Calculated properties

crystal, case, theory, remark, portion of the band attributable to the stated motion [%]
alpha-cristobalite SiO₂ (101) surface carrying 4.9 × 10¹⁴ single silanols/cm², "band of the bend of OH bonded to Si (mixed with the Si-O stretch of OH bonded to Si; motion of the slab's own bonds; the 2nd highest in wavenumber of 3 such; one mode per cell) at the reacting site after the step Ta-O-H* + HfCl4 → Ta-O-HfCl3* + HCl (earlier: TaCl5 binds at O-H and loses Cl as HCl, then H2O replaces the grafted group's Cl with OH, releasing HCl (four times)), supercell cross-section 1.6 nm²", r2SCAN+rVV10, the product may have lower forms, 45